r2SCAN ΔSCF on r2SCAN+rVV10 geometries run on (-111)-oriented monoclinic ZrO2 after surface hydroxylation (4.5 × 10¹⁴ OH/cm² in bridging sites), surface Zr atom (bonded to 6 O, and to Cl of the adsorbate; 1.6 Å below the adsorbate-free surface's top heavy atom; one of 2 alike) beside the adsorbed product of the step O-H* + TiCl4 → O-TiCl3* + HCl, adsorption density 0.75 nm⁻² (remark: its lab check passed, but had no case like this; the product may have lower forms; less sure for a transition metal in a compound) finished: core-level Zr 3d5/2 binding-energy shift (relative to the substrate's own line) = 0.06 eV, initial-state part of the Zr 3d5/2 shift (relative to the substrate's own line) = 0.02 eV, final-state (screening) part of the Zr 3d5/2 shift (relative to the substrate's own line) = 0.04 eV